{"formula": "L10 NiFe", "sg": "P4/mmm", "measured": "Fe0.5Ni0.5 (alloy, Fm-3m): ordered moment = 2.54 μB (single crystal, for Fe, 300 K, disordered, neutron scattering)", "xc": "DFT-PBE", "density of states within about 0.2 eV of the Fermi energy [states/eV per atom]": 0.614, "average v_F [10⁵ m/s]": 4.616, "spin polarisation near the Fermi level [%]": -28.86, "largest local spin magnetic moment μ_spin [μ_B]": 2.567}
{"formula": "SrMgS2", "sg": "R-3m", "case": "+2% uniaxial strain along [11-20], other dimensions held", "xc": "LAK", "strain energy E_s [meV/atom]": 2.555, "uniaxial stress (+ tensile, − compressive) [GPa]": 1.937}
{"formula": "Hf2Se3S", "case": "2D sheet", "xc": "PBE0@PBE", "ionization potential [eV]": 6.38}
{"formula": "Ga5P3As2", "sg": "R3m", "case": "-2.25% biaxial strain in the (0001) plane", "xc": "PET-MAD-S 1.6 (machine-learned potential)", "strain energy E_s [meV/atom]": 11.95, "mean in-plane normal stress in the tension-positive convention [GPa]": -4.150}
{"formula": "Al2GeO5", "sg": "Pnma", "xc": "DFT-HSE06", "calculated min. direct gap [eV]": 5.766}
{"formula": "CoNi4Si10", "sg": "I4/m", "case": "at 10 GPa", "xc": "DFT-r2SCAN", "calculated band gap [eV]": 0.00}
{"formula": "CoMgV4O8", "sg": "F-43m", "case": "on the lattice of CoMgCr4O8", "xc": "DFT-PBEsol", "net spin moment [μ_B/atom]": 0.49}
{"formula": "CuSnO2", "sg": "P4mm", "xc": "DFT-r2SCAN", "density of states within about 0.2 eV of the Fermi energy [states/eV per atom]": 0.392, "average v_F [10⁵ m/s]": 3.689}